Simulation summary

With r2SCAN+rVV10 with HSE06 band edges, we obtain for a H_i center in double perovskite Cs2NaErCl6 a zero phonon line (hole capture at charge -1) of 3.47 eV, a relaxation energy (hole capture at charge -1) of 1.53 eV, a mean phonon energy (hole capture at charge -1) of 40 meV, a lower bound on the Huang Rhys factor (hole capture at charge -1) of 38.5, a classical barrier to nonradiative capture (hole capture at charge -1) of 0.62 eV and an emission peak if radiative (hole capture at charge -1) of 1.94 eV.